First-principles data

* cubic La₃CoBi (space group Pm3̄m): r2SCAN+rVV10 states at the Fermi level 0.64 per eV per atom
* Ba2Mg5In5 (space group Pmmm): DFT-r2SCAN mean Bader basin volume (Ba) 31.4 Å³, mean Bader basin volume (Mg) 13.2 Å³, mean Bader basin volume (In) 42.9 Å³
* YScZn2 (space group P4/mmm): DFT-r2SCAN states at the Fermi level per eV per atom of its element (Y 4d) 1.32, states at the Fermi level per eV per atom of its element (Sc 3d) 1.24, states at the Fermi level per eV per atom of its element (Zn 3d) 0.022
* tetragonal CrRh₂O₆ (space group P4₂/mnm): DFT-r2SCAN elastic constant (C11) 296 GPa, elastic constant (C12) 241 GPa, elastic constant (C13) 179 GPa, elastic constant (C33) 508 GPa, elastic constant (C44) 123 GPa, elastic constant (C66) 235 GPa
* scheelite-type YAsO₄: r2SCAN + SOC valence spin splitting 0.00 meV, valence spin splitting coefficient α 0.00 eV Å, conduction spin splitting 0.00 meV, conduction spin splitting coefficient α 0.00 eV Å
* monoclinic AgInI₂ (space group C2/m): DFT-HSE06 calculated least direct gap 2.30 eV, calculated band gap with spin-orbit coupling 2.22 eV, calculated least direct gap with spin-orbit coupling 2.22 eV
* InGa2As3 (space group Cc): r2SCAN+rVV10 electron mass (at 33° from the normal to the ab plane) 0.045 m_e, electron mass (at 33° from a) 0.046 m_e, electron mass (along b) 0.046 m_e
* NbNi2Pt2 (space group C2/c): DFT-r2SCAN states at the Fermi level per eV per atom of its element (Nb 4d) 0.78, states at the Fermi level per eV per atom of its element (Ni 3d) 0.91, states at the Fermi level per eV per atom of its element (Pt 5d) 0.49
* orthorhombic GeO₂ (space group Pna2₁): DFT-r2SCAN gap slope with pressure 33.2 meV/GPa, calculated gap slope with log volume -0.70 eV, calculated least direct gap slope with log volume -0.88 eV, hydrostatic bulk modulus 21.0 GPa; vs lab value: GeO2 (rutile structure, P42/mnm): bulk modulus = 257.6 GPa (298 K, adiabatic)
* Mg8CuAg2 (space group C2/m): DFT-r2SCAN resistivity times mean free path along worst axis 16.9 ×10⁻¹⁶ Ω m²
* orthorhombic CuGaCrO₄ (space group C222₁): r2SCAN+U electrons per atom (filled shells, Cr 3d) 4.1, band centre from the valence band top (filled shells, Cr 3d) -2.23 eV, electrons per atom (filled shells, O 2p) 5.0, band centre from the valence band top (filled shells, O 2p) -3.59 eV
* hexagonal V₄AlSiC₂ (space group P6̄m2): DFT-r2SCAN field gradient Vzz (C) 0.04 ×10²¹ V/m², field gradient's asymmetry (C) 0.00